{"formula": "Hf2CN4", "sg": "P-3m1, #164", "case": "point defect Tm_Hf", "xc": "HSE06 hybrid DFT", "remark": "4f levels left out", "E(-/+) - E_VBM [eV]": 0.47, "E_CBM - E(-/+) [eV]": 3.07}
{"formula": "hexagonal BN", "case": "point defect S_N", "xc": "r2SCAN+rVV10 with HSE06 band edges", "remark": "The perfect crystal gains by a distortion that a defect or a carrier set off in another calculation, so it is probably unstable at 0 K, and these numbers are for the undistorted form", "E(0/+) - E_VBM [eV]": 3.93, "E_CBM - E(0/+) [eV]": 0.94, "E(-/0) - E_VBM [eV]": 4.60, "E_CBM - E(-/0) [eV]": 0.27, "experiment": "BN (cubic, F-43m): defect level below the conduction band = 0.32 eV (single crystal, for S, donor, activation energy)"}
{"formula": "AlGaBaTe4", "sg": "P4/nbm, #125", "case": "point defect N_Te", "xc": "r2SCAN+rVV10 with HSE06 band edges", "remark": "further charges may be stable", "E(-/0) - E_VBM [eV]": 0.47, "E_CBM - E(-/0) [eV]": 1.20}
{"formula": "chalcopyrite AgInS2", "sg": "I-42d", "case": "interstitial H", "xc": "HSE06 hybrid DFT", "E(0/+) - E_VBM [eV]": 1.51, "E_CBM - E(0/+) [eV]": 0.02}